Computed values

DD-RSH-CAM run on HfSiO4 (space group I41/amd), O vacancy finished: transition level above valence band (+2/+1) = 4.08 eV, transition level below conduction band (+2/+1) = 4.83 eV, transition level above valence band (+1/0) = 4.27 eV, transition level below conduction band (+1/0) = 4.65 eV
DD-RSH-CAM run on BaSr2AlO4F (space group I4/mcm), Vac_{O} (remark: further charges may be stable) finished: transition level above valence band (+2/+1) = 3.65 eV, transition level below conduction band (+2/+1) = 4.21 eV, transition level above valence band (+1/0) = 4.52 eV, transition level below conduction band (+1/0) = 3.34 eV, transition level above valence band (0/-1) = 7.25 eV, transition level below conduction band (0/-1) = 0.61 eV
r2SCAN with HSE06 band edges run on platinum(II) sulfide (PtS) (space group P42/m), Cl_{S} finished: transition level above valence band (+1/0) = 1.21 eV, transition level below conduction band (+1/0) = 0.04 eV
DFT-HSE06 run on monoclinic zirconium dioxide, C_{O}–N_{O} pair (remark: the host may rearrange around C_O(+4); a level of C_O–N_O may be missing) finished: binding energy (positive if they attract) (C_O(+4) + N_O(-1) → C_O–N_O(+3)) = 2.99 eV
DFT-r2SCAN run on (0001) CaIr2O6 surface (space group P-31m), terminated by a half-occupied layer of Ca over 3 O finished: outer atoms move out from slab middle (Ca) = -1.36 Å
DFT-HSE06 run on bixbyite In2O3 (space group Ia-3), Zr on In's site next to a vacancy of In (remark: the host may rearrange around Zr_In–v_In(+1)) finished: binding energy (positive if they attract) (Fermi level at mid-gap) = 0.53 eV
DFT-r2SCAN run on (1 0 -1) Y2PdGa surface (space group P21/m), terminated by Y over Y and Ga finished: work function = 3.21 eV
r2SCAN with HSE06 band edges run on magnesium orthosilicate (Mg2SiO4) (space group P-3m1), Al_{Si} (remark: further charges may be stable) finished: emission width at 300 K (electron capture at charge 0) = 0.78 eV
DFT-r2SCAN run on (10-10) Mn2AlC surface (space group P63/mmc), terminated by Al (out of Mn2Al) over 2 Mn (out of Mn2Al) and 2 C finished: tensile surface stress averaged over directions = 1.2 N/m
DFT-HSE06 run on (1 1 0) CuMg2InS4 surface (space group I-42m), terminated by CuInS2 over S, from the bulk band edges finished: ionization energy = 6.36 eV
DFT-HSE06 run on (1 1 0) BaSF surface (space group C2/m), terminated by Ba over F, from the bulk band edges finished: electron affinity = 0.68 eV
r2SCAN+rVV10 run on W0.619Mo0.381S2 (space group P63/mmc), disordered solid solution finished: mean nearest neighbour distances (W–S) = 2.40 Å, mean nearest neighbour distances (Mo–S) = 2.41 Å
r2SCAN+rVV10 with HSE06 band edges run on Rb2AgAs3Se6 (space group P21/c), F_{Se}, site 4e at 0.09 0.24 0.05 finished: transition level above valence band (+1/-1) = 1.22 eV, transition level below conduction band (+1/-1) = 0.93 eV
r2SCAN with HSE06 band edges run on tilasite (CaMg(AsO4)F), Vac_{Mg} finished: emission width at 300 K (electron capture at charge -1) = 0.82 eV
DFT-HSE06 run on Te2SO7 (space group Pmn21), O_{i} (remark: The perfect crystal gains by a distortion that a defect or a carrier set off in another calculation, so it is probably unstable at 0 K, and these numbers are for the undistorted form) finished: transition level above valence band (+2/+1) = 0.70 eV, transition level below conduction band (+2/+1) = 3.75 eV, transition level above valence band (+1/0) = 1.12 eV, transition level below conduction band (+1/0) = 3.33 eV, transition level above valence band (0/-2) = 1.71 eV, transition level below conduction band (0/-2) = 2.74 eV
DFT-r2SCAN run on (0 0 1) zinc silicate-II surface, terminated by 2 O over a half-occupied layer of Zn and Si, from the bulk band edges finished: electron affinity = 4.24 eV